DFT results

amorphous In-Zn oxide (In:Zn = 1:3), O atom (bonded to 1 In and 3 Zn; 3.37 Å from the defect) at interstitial H (charge +1; as a hydroxyl; nearest metals Zn at 2.1 Å, Zn at 2.4 Å, In at 2.6 Å, In at 2.7 Å and Zn at 2.7 Å)
functional: HSE06 on r2SCAN geometries
remark: such values missed their lab check; a learned potential made the glass; includes a lasting rearrangement of the glass
C_Q(¹⁷O): -2.27 MHz

indium zinc oxide (amorphous, 2 In per 1 Zn), O atom (bonded to 3 In and 1 Zn; 3.28 Å from the defect) at an O vacancy (charge 0; the missing O was bonded to 3 In and 1 Zn; nearest metals In at 1.7 Å, Zn at 1.8 Å, In at 2.2 Å, In at 3.0 Å and In at 3.3 Å)
functional: r2SCAN
remark: such values missed their lab check; a learned potential made the glass; it may ionize in a larger cell
C_Q(¹⁷O): -2.60 MHz
electric field gradient asymmetry parameter: 0.61

amorphous mixed oxide of indium, gallium and zinc in the atomic proportions 2:1:1, O atom (bonded to 3 In at 2.05 to 2.11 Å), defect-free, quenched sample 3
functional: LAK on r2SCAN geometries
remark: such values missed their lab check; a learned potential made the glass
C_Q(¹⁷O): 4.91 MHz

underdense amorphous InGaZnO4 of density 5.53 g/cm³, O atom (bonded to 1 In, 1 Ga and 2 Zn at 1.85 to 2.14 Å), defect-free, quenched sample 3
functional: LAK on r2SCAN geometries
remark: such values missed their lab check; a learned potential made the glass
C_Q(¹⁷O): -1.89 MHz

gallium zinc oxide (amorphous, 2 Ga per 1 Zn), O atom (bonded to 3 Ga and 1 Zn; 3.21 Å from the defect) at an O vacancy (charge 0; the missing O was bonded to 2 Ga and 2 Zn; nearest metals Ga at 1.4 Å, Ga at 1.6 Å, Zn at 2.1 Å, Zn at 2.6 Å and Ga at 3.4 Å)
functional: HSE06 on r2SCAN geometries
remark: such values missed their lab check; a learned potential made the glass
C_Q(¹⁷O): -3.51 MHz

amorphous mixed oxide of indium, gallium and zinc in the atomic proportions 1:2:1, O atom (of a hydroxyl; neighbours In at 2.17 Å (which has 6 O), In at 2.21 Å (6 O), In at 2.63 Å (5 O); H at 0.972 Å; 0.97 Å from the defect) at an O vacancy holding two H (charge +2; as one H on metal and a hydroxyl; the missing O was bonded to 2 In, 1 Ga and 1 Zn; nearest metals Zn at 2.0 Å, Ga at 2.1 Å, In at 2.5 Å, In at 2.9 Å and Ga at 3.2 Å)
functional: r2SCAN
remark: such values missed their lab check; a learned potential made the glass
C_Q(¹⁷O): -6.18 MHz
electric field gradient asymmetry parameter: 0.22

amorphous mixed oxide of indium, gallium and zinc in the atomic proportions 1:1:4, O atom (bonded to 1 In and 3 Zn at 1.96 to 2.27 Å), defect-free, quenched sample 3
functional: r2SCAN with semicore states
remark: such values missed their lab check; a learned potential made the glass; the sign means little, as η is near 1
C_Q(¹⁷O): -2.69 MHz

amorphous In-Ga-Zn oxide (In:Ga:Zn = 2:1:2), O atom (bonded to 2 In and 1 Zn; to 3 In and 1 Zn without the defect; 3.57 Å from the defect) at interstitial H (charge -1; as a hydroxyl; nearest metals In at 2.6 Å, Zn at 2.7 Å, In at 2.7 Å, In at 2.7 Å and In at 2.8 Å)
functional: r2SCAN
remark: such values missed their lab check; a learned potential made the glass; it may ionize in a larger cell; metals trap two of the electrons, and in HSE06 such forms are almost never as stable as charge +1; includes a lasting rearrangement of the glass; the sign means little, as η is near 1
C_Q(¹⁷O): 2.40 MHz
electric field gradient asymmetry parameter: 0.95

Ga2O3 in the amorphous phase, O atom (bonded to 3 Ga at 1.84 to 2.15 Å), defect-free, quenched sample 4
functional: r2SCAN with semicore states
remark: such values missed their lab check; a learned potential made the glass
C_Q(¹⁷O): 4.23 MHz

indium gallium oxide (amorphous, 1 In per 2 Ga), O atom (bonded to 1 In and 2 Ga at 1.92 to 2.09 Å), defect-free, quenched sample 1
functional: HSE06 on r2SCAN geometries
remark: such values missed their lab check; a learned potential made the glass
C_Q(¹⁷O): 3.89 MHz

amorphous In-Zn oxide (In:Zn = 5:1), O atom (bonded to 4 In at 2.16 to 2.32 Å) (the higher in coupling of 2 such), defect-free, quenched sample 2
functional: LAK on r2SCAN geometries
remark: such values missed their lab check; a learned potential made the glass
C_Q(¹⁷O): -1.47 MHz

amorphous mixed oxide of indium, gallium and zinc in the atomic proportions 2:2:1, O atom (bonded to 1 In, 1 Ga and 1 Zn; 3.95 Å from the defect) at interstitial H (charge -1; as H on metal; nearest metals Ga at 1.8 Å, In at 1.9 Å, Ga at 2.8 Å, In at 3.1 Å and In at 3.3 Å)
functional: LAK on r2SCAN geometries
remark: such values missed their lab check; a learned potential made the glass; usually not the lowest form at this charge
C_Q(¹⁷O): 3.85 MHz

amorphous mixed oxide of indium, gallium and zinc in the atomic proportions 3:1:2, O atom (bonded to 3 In and 1 Zn at 1.95 to 2.26 Å), defect-free, quenched sample 2
functional: LAK on r2SCAN geometries
remark: such values missed their lab check; a learned potential made the glass
C_Q(¹⁷O): 2.53 MHz

indium gallium oxide (amorphous, 3 In per 1 Ga), O atom (bonded to 1 In and 2 Ga at 1.81 to 2.31 Å), defect-free, quenched sample 3
functional: LAK on r2SCAN geometries
remark: such values missed their lab check; a learned potential made the glass
C_Q(¹⁷O): 5.71 MHz

amorphous mixed oxide of indium, gallium and zinc in the atomic proportions 4:1:1, O atom (bonded to 3 In and 1 Zn; 2.96 Å from the defect) at interstitial H (charge -1; as H on metal; nearest metals Zn at 1.8 Å, In at 1.8 Å, In at 2.8 Å, Ga at 2.9 Å and In at 3.0 Å)
functional: r2SCAN
remark: such values missed their lab check; a learned potential made the glass; usually not the lowest form at this charge
C_Q(¹⁷O): -2.63 MHz
electric field gradient asymmetry parameter: 0.45

gallium zinc oxide (amorphous, 1 Ga per 1 Zn), O atom (bonded to 2 Ga and 1 Zn; 3.07 Å from the defect) at interstitial H (charge -1; as H on metal; nearest metals Zn at 1.6 Å, Ga at 2.2 Å, Ga at 2.4 Å, Ga at 2.9 Å and Ga at 3.0 Å)
functional: r2SCAN
remark: such values missed their lab check; a learned potential made the glass; usually not the lowest form at this charge
C_Q(¹⁷O): 5.49 MHz
electric field gradient asymmetry parameter: 0.25

amorphous mixed oxide of indium, gallium and zinc in the atomic proportions 1:4:1, O atom (bonded to 4 Ga at 1.84 to 2.28 Å), defect-free, quenched sample 1
functional: HSE06 on r2SCAN geometries
remark: such values missed their lab check; a learned potential made the glass
C_Q(¹⁷O): 4.43 MHz

amorphous Ga-Zn oxide (Ga:Zn = 1:2), O atom (bonded to 3 Ga and 1 Zn; 2.56 Å from the defect) at an O vacancy holding two H (charge +2; as one H on metal and a hydroxyl; the missing O was bonded to 2 Ga and 1 Zn; nearest metals Ga at 1.8 Å, Ga at 1.9 Å, Zn at 2.3 Å, Zn at 2.7 Å and Zn at 3.6 Å)
functional: LAK on r2SCAN geometries
remark: such values missed their lab check; a learned potential made the glass
C_Q(¹⁷O): -2.57 MHz

amorphous In-Zn oxide (In:Zn = 1:1), O atom (bonded to 2 In and 2 Zn; 3.87 Å from the defect) at an O vacancy holding two H (charge +2; as one H on metal and a hydroxyl; the missing O was bonded to 2 In and 1 Zn; nearest metals Zn at 1.9 Å, In at 2.0 Å, In at 2.3 Å, In at 3.2 Å and In at 3.4 Å)
functional: LAK on r2SCAN geometries
remark: such values missed their lab check; a learned potential made the glass
C_Q(¹⁷O): 2.53 MHz

amorphous In-Ga-Zn oxide (In:Ga:Zn = 1:1:2), O atom (bonded to 2 In and 2 Zn; 2.88 Å from the defect) at interstitial H (charge +1; as a hydroxyl; nearest metals Zn at 2.4 Å, Zn at 2.6 Å, Zn at 2.9 Å, In at 2.9 Å and In at 3.4 Å)
functional: LAK on r2SCAN geometries
remark: such values missed their lab check; a learned potential made the glass; the sign means little, as η is near 1
C_Q(¹⁷O): -1.67 MHz

amorphous In-Ga-Zn oxide (In:Ga:Zn = 2:3:1), O atom (bonded to 1 In, 2 Ga and 1 Zn; 3.72 Å from the defect) at interstitial H (charge -1; as H on metal; nearest metals Ga at 1.5 Å, Ga at 1.9 Å, Ga at 3.1 Å, Ga at 3.6 Å and In at 3.8 Å)
functional: r2SCAN
remark: such values missed their lab check; a learned potential made the glass; usually not the lowest form at this charge; includes a lasting rearrangement of the glass
C_Q(¹⁷O): 3.35 MHz
electric field gradient asymmetry parameter: 0.72

amorphous mixed oxide of indium, gallium and zinc in the atomic proportions 1:3:2, O atom (bonded to 2 Ga and 2 Zn; 3.60 Å from the defect) at an O vacancy (charge 0; the missing O was bonded to 1 In and 3 Ga; nearest metals Ga at 1.4 Å, Ga at 1.5 Å, Ga at 2.4 Å, In at 2.4 Å and Ga at 3.2 Å)
functional: LAK on r2SCAN geometries
remark: such values missed their lab check; a learned potential made the glass
C_Q(¹⁷O): 3.84 MHz

amorphous In-Ga oxide (In:Ga = 2:1), O atom (bonded to 1 In and 3 Ga at 1.83 to 2.42 Å), defect-free, quenched sample 1
functional: r2SCAN
remark: such values missed their lab check; a learned potential made the glass
C_Q(¹⁷O): -3.32 MHz
electric field gradient asymmetry parameter: 0.39

amorphous mixed oxide of indium, gallium and zinc in the atomic proportions 2:1:3, O atom (bonded to 1 In and 3 Zn; 2.88 Å from the defect) at an O vacancy (charge +2; the missing O was bonded to 2 In and 1 Zn; nearest metals Zn at 2.1 Å, In at 2.2 Å, In at 2.3 Å, In at 3.3 Å and Zn at 3.5 Å)
functional: LAK on r2SCAN geometries
remark: such values missed their lab check; a learned potential made the glass; the sign means little, as η is near 1
C_Q(¹⁷O): 2.36 MHz

In2O3 in the amorphous phase, O atom (bonded to 3 In; 2.72 Å from the defect) at an O vacancy holding two H (charge +2; as one H on metal and a hydroxyl; the missing O was bonded to 4 In; nearest metals In at 2.0 Å, In at 2.1 Å, In at 2.7 Å, In at 2.8 Å and In at 3.8 Å)
functional: LAK on r2SCAN geometries
remark: such values missed their lab check; a learned potential made the glass
C_Q(¹⁷O): 4.99 MHz

amorphous In-Ga oxide (In:Ga = 1:1), O atom (bonded to 3 In and 1 Ga at 1.91 to 2.34 Å), defect-free, quenched sample 3
functional: LAK on r2SCAN geometries
remark: such values missed their lab check; a learned potential made the glass
C_Q(¹⁷O): -1.92 MHz

indium zinc oxide (amorphous, 1 In per 2 Zn), O atom (bonded to 2 In and 2 Zn; 2.70 Å from the defect) at an O vacancy holding one H (charge +1; as H on metal; the missing O was bonded to 4 In; nearest metals In at 1.9 Å, In at 2.2 Å, In at 2.5 Å, Zn at 2.9 Å and In at 2.9 Å)
functional: LAK on r2SCAN geometries
remark: such values missed their lab check; a learned potential made the glass
C_Q(¹⁷O): -0.88 MHz

amorphous In-Ga-Zn oxide (In:Ga:Zn = 5:1:6), O atom (bonded to 4 Zn; 2.76 Å from the defect) at an O vacancy holding two H (charge +2; as one H on metal and a hydroxyl; the missing O was bonded to 1 In and 3 Zn; nearest metals Zn at 1.8 Å, In at 2.0 Å, Zn at 2.4 Å, Zn at 2.4 Å and In at 3.6 Å)
functional: LAK on r2SCAN geometries
remark: such values missed their lab check; a learned potential made the glass; includes a lasting rearrangement of the glass
C_Q(¹⁷O): 2.16 MHz

amorphous mixed oxide of indium, gallium and zinc in the atomic proportions 4:2:3, O atom (bonded to 3 In and 1 Zn; 3.04 Å from the defect) at interstitial H (charge +1; as a hydroxyl; nearest metals Zn at 2.3 Å, In at 2.4 Å, Ga at 2.5 Å, Zn at 2.7 Å and In at 3.0 Å)
functional: LAK on r2SCAN geometries
remark: such values missed their lab check; a learned potential made the glass; includes a lasting rearrangement of the glass
C_Q(¹⁷O): 4.02 MHz

amorphous mixed oxide of indium, gallium and zinc in the atomic proportions 3:2:1, O atom (bonded to 3 In and 1 Ga; to 2 In and 1 Ga without the defect; 2.51 Å from the defect) at interstitial H (charge -1; as H on metal; nearest metals In at 1.9 Å, In at 2.0 Å, Ga at 2.8 Å, Ga at 3.0 Å and In at 3.5 Å)
functional: LAK on r2SCAN geometries
remark: such values missed their lab check; a learned potential made the glass; the structure isn't a minimum in HSE06; usually not the lowest form at this charge
C_Q(¹⁷O): -2.77 MHz

indium zinc oxide (amorphous, 1 In per 5 Zn), O atom (bonded to 4 Zn; 3.23 Å from the defect) at interstitial H (charge -1; as H on metal; nearest metals Zn at 1.6 Å, Zn at 1.7 Å, Zn at 2.7 Å, Zn at 2.7 Å and Zn at 2.8 Å)
functional: r2SCAN
remark: such values missed their lab check; a learned potential made the glass; usually not the lowest form at this charge; the sign means little, as η is near 1
C_Q(¹⁷O): 2.21 MHz
electric field gradient asymmetry parameter: 0.92

amorphous mixed oxide of indium, gallium and zinc in the atomic proportions 10:1:1, O atom (bonded to 4 In; 2.85 Å from the defect) at an O vacancy holding one H (charge -1; as H on metal; the missing O was bonded to 4 In; nearest metals In at 2.2 Å, In at 2.2 Å, In at 2.2 Å, In at 2.3 Å and In at 3.6 Å)
functional: HSE06 on r2SCAN geometries
remark: such values missed their lab check; a learned potential made the glass; it may ionize in a larger cell; metals trap two of the electrons, and in HSE06 such forms are almost never as stable as charge +1
C_Q(¹⁷O): 2.42 MHz